Q: What does r2SCAN give for Sn$_{2}$HfS$_{6}$ (space group P$\bar{3}$1m, no. 162)?
A: The calculated smallest direct gap is 1.186 eV.

Task: estimate the r2SCAN result for Co$_{4}$Ir (space group R$\bar{3}$m, no. 166).
Answer: lattice constant a 2.586 Å, lattice constant c 30.76 Å, density 11.97 g/cm³ and mean distance to the nearest neighbour 2.499 Å

Q: What does vdW-DF2 give for TaAs (space group I4$_{1}$md, no. 109)?
A: The volume is 19.1 Å³/atom.

Q: What does PET-OMat-S (machine-learned potential) give for PtNi$_{3}$W (space group Cm, no. 8)?
A: The transverse speed of sound in a polycrystal is 2.524 km/s and the elastic Debye temperature is 360.9 K.

Task: estimate the HSEsol result for Ta2Nb3Mn (space group R-3m).
Answer: density of states within about 0.2 eV of the Fermi level 0.356 states/eV per atom

Q: What does HSE06 give for ZnCdGe (space group Cmcm, no. 63) (remark: doubtful: it relaxed to a cell whose proportions differ from the given one's by over 8%)?
A: The formation energy is 0.18 eV/atom.

Q: What does PBEsol+DMFT give for PbCr$_{5}$ (space group Cmmm, no. 65) (lattice fixed to that of V$_{5}$Pb)?
A: The largest lasting moment of a d shell in the paramagnet is 1.770 μB, the largest instantaneous moment of a d shell is 2.698 μB and the mass enhancement of the quasiparticles is 2.438.

Task: estimate the HSE06 result for InBi$_{2}$Te$_{3}$SeCl (space group Cm, no. 8) (remark: doubtful: it includes the strain energy of another functional's geometry).
Answer: energy of mixing from Bi2InSe4Cl and Bi2InTe4Cl in the C2/m structure 2.506 meV/atom